Calculated properties

r²SCAN gives ordered Mg₀.₄Cd₀.₂Zn₀.₄S (I4̄m2) a mean atomic volume of 21.9 Å^3/atom.

r2SCANh predicts that Cd₃PbS₄ (Cm) has a mean atomic volume of 26.0 Å^3/atom.

HSE12s+SOC gives I2Br (C2) (+3% uniaxial strain along [010], other dimensions held) a computed bandgap of 1.93 eV.

r2SCAN+rVV10 gives BiGa₂Rh₄Nb₄Sb (I4̄) a formation energy of -0.51 eV atom⁻¹.

DD-RSH-CAM gives rhombohedral Ca₃SiO₅ a computed bandgap of 6.73 eV.

HSE gives Al₅Ni₄Cu (P4/mmm) a mean atomic volume of 12.0 Å^3/atom.

PET-OMAD-S (machine-learned potential) gives CsPSSe₂ (Immm) (remark: without LO-TO splitting) a highest optical phonon frequency at Γ of 506 cm^-1.

r2SCAN+rVV10 gives ordered FrAuSe₀.₂₅S₀.₇₅ (Imm2) a mean atomic volume of 34.7 Å^3/atom.